{"formula": "ordered MgI1.5Cl0.5", "sg": "No. 12", "xc": "HSE06", "theoretical layer band gap [eV]": 4.81}
{"formula": "KCu3Te2 (potassium copper telluride)", "sg": "No. 12", "case": "potassium vacancy", "xc": "r2SCAN with HSE06 band edges", "transition level above valence band (0/-1) [eV]": 0.03, "transition level below conduction band (0/-1) [eV]": 1.33}